DFT results

When silicon-site tin complexed with silicon-site zirconium in α-quartz SiO2 (ground-state configuration in each charge state) is calculated with DFT (r2SCAN) (remark: the supercell may bias an open shell's anisotropy; not checked against measurements), the sensitivity of the defect formation energy to biaxial tensile strain in the (001) plane, charge state +1, electron chemical potential at the VBM is -63 meV/%, the dE_f/dε for uniaxial stress ∥ [100] (ε > 0 in tension, q = +1, E_F = E_VBM, min. over orientations) is -54 meV/% and the max. dE_f/dε over orientations (uniaxial stress ∥ [100], tensile ε > 0, q = +1, E_F = E_VBM) is 24 meV/%.
We ran DFT (r2SCAN) on hafnium-site nickel in HfSiO4 [I41/amd] (ground-state configuration in each charge state) (remark: the supercell may bias an open shell's anisotropy; not checked against measurements) and found that its sensitivity of the defect formation energy to biaxial tensile strain in the (001) plane, charge state -1, electron chemical potential at the VBM is 89 meV/%, its dE_f/dε for uniaxial stress ∥ [100] (ε > 0 in tension, q = -1, E_F = E_VBM, min. over orientations) is 24 meV/% and its max. dE_f/dε over orientations (uniaxial stress ∥ [100], tensile ε > 0, q = -1, E_F = E_VBM) is 61 meV/%.
When aluminum-site zinc in rhombohedral LaAlO3 (ground-state configuration in each charge state) is calculated with HSEsol (remark: rough, as the host's stress is far from linear; the supercell may bias an open shell's anisotropy; not checked against measurements), the sensitivity of the defect formation energy to biaxial tensile strain in the (001) plane, charge state +1, electron chemical potential at the VBM is -190 meV/%, the dE_f/dε for uniaxial stress ∥ [100] (ε > 0 in tension, q = +1, E_F = E_VBM, min. over orientations) is -66 meV/% and the max. dE_f/dε over orientations (uniaxial stress ∥ [100], tensile ε > 0, q = +1, E_F = E_VBM) is 5 meV/%.
We ran DFT (r2SCAN) on Al on Sn's site next to Ga on Sn's site in rutile SnO2 [P42/mnm] (in its lowest form at each charge) (remark: the supercell may bias an open shell's anisotropy; not checked against measurements) and found that its sensitivity of the defect formation energy to biaxial tensile strain in the (001) plane, charge state -1, electron chemical potential at the VBM is 121 meV/% and its rate of change of formation energy with axial tensile strain, stress applied along [100] only, charge -1, electron chemical potential at the valence band maximum is 24 meV/%.
We ran HSEsol on hafnium-site yttrium complexed with a hydrogen interstitial in monoclinic HfO2 (ground-state configuration in each charge state) (remark: the supercell may bias an open shell's anisotropy; not checked against measurements) and found that its sensitivity of the defect formation energy to biaxial tensile strain in the (001) plane, charge state +1, electron chemical potential at the VBM is -167 meV/% and its rate of change of formation energy with axial tensile strain, stress applied along [100] only, charge +1, electron chemical potential at the valence band maximum is -28 meV/%.
We ran DFT (r2SCAN) on La on Al's site next to Zr on Al's site in alpha-Al2O3 [R-3c] (in its lowest form at each charge) (remark: the supercell may bias an open shell's anisotropy; not checked against measurements) and found that its sensitivity of the defect formation energy to biaxial tensile strain in the (001) plane, charge state -1, electron chemical potential at the VBM is -1052 meV/%, its dE_f/dε for uniaxial stress ∥ [100] (ε > 0 in tension, q = -1, E_F = E_VBM, min. over orientations) is -416 meV/% and its max. dE_f/dε over orientations (uniaxial stress ∥ [100], tensile ε > 0, q = -1, E_F = E_VBM) is -349 meV/%.
We ran DFT (r2SCAN) on zirconium-site calcium complexed with oxygen-site nitrogen in m-ZrO2 (ground-state configuration in each charge state) (remark: the supercell may bias an open shell's anisotropy; not checked against measurements) and found that its sensitivity of the defect formation energy to biaxial tensile strain in the (001) plane, charge state +1, electron chemical potential at the VBM is -139 meV/% and its rate of change of formation energy with axial tensile strain, stress applied along [100] only, charge +1, electron chemical potential at the valence band maximum is -78 meV/%.
We ran DD-r²SCAN on F on O's site next to Sc on Mg's site in MgO [Fm-3m] (in its lowest form at each charge) (remark: the spin is unsure; the supercell may bias an open shell's anisotropy; not checked against measurements) and found that its minimum dE_f/dε over defect orientations for biaxial tensile strain in the (001) plane, charge state 0 is -255 meV/%, its max. slope of formation energy vs. (001) biaxial tensile strain across orientational variants of the defect, charge 0 is -177 meV/%, its dE_f/dε for uniaxial stress ∥ [110] (ε > 0 in tension, q = 0, min. over orientations) is -157 meV/% and its highest slope of formation energy vs. tensile strain among defect orientations, uniaxial stress along [110], charge 0 is -50 meV/%.
We ran hybrid DFT (HSE06) on gallium-site iridium in beta-Ga2O3 (ground-state configuration in each charge state) (remark: the supercell may bias an open shell's anisotropy; not checked against measurements) and found that its sensitivity of the defect formation energy to biaxial tensile strain in the (001) plane, charge state +2, electron chemical potential at the VBM is -47 meV/% and its rate of change of formation energy with axial tensile strain, stress applied along [100] only, charge +2, electron chemical potential at the valence band maximum is 16 meV/%.
When Y on Hf's site next to interstitial H in HfZrO4 [Pc] (an ordered alloy, in its lowest form at each charge) is calculated with DD-r²SCAN (remark: the supercell may bias an open shell's anisotropy; not checked against measurements), the sensitivity of the defect formation energy to biaxial tensile strain in the (001) plane, charge state +1, electron chemical potential at the VBM is -161 meV/% and the rate of change of formation energy with axial tensile strain, stress applied along [100] only, charge +1, electron chemical potential at the valence band maximum is -45 meV/%.
We ran DFT (r2SCAN) on an iron interstitial in beta-Si3N4 [P63/m] (ground-state configuration in each charge state) (remark: the supercell may bias an open shell's anisotropy; not checked against measurements) and found that its dE_f/dε for biaxial strain in the (001) plane, tension positive, q = 0 is 39 meV/% and its formation energy change per unit tensile strain under [100] uniaxial stress, defect charge 0 is 11 meV/%.
We ran DFT (r2SCAN) on yttrium-site aluminum complexed with yttrium-site zirconium in cubic Y2O3 (ground-state configuration in each charge state) (remark: the supercell may bias an open shell's anisotropy; not checked against measurements) and found that its lowest (most negative or least positive) strain derivative of the formation energy among defect orientations, (001) biaxial tension, charge state +2, Fermi level at the valence band maximum is 144 meV/%, its maximum dE_f/dε over defect orientations for biaxial tensile strain in the (001) plane, q = +2, E_F at the VBM is 185 meV/%, its dE_f/dε for uniaxial stress ∥ [110] (ε > 0 in tension, q = +2, E_F = E_VBM, min. over orientations) is 39 meV/% and its max. dE_f/dε over orientations (uniaxial stress ∥ [110], tensile ε > 0, q = +2, E_F = E_VBM) is 85 meV/%.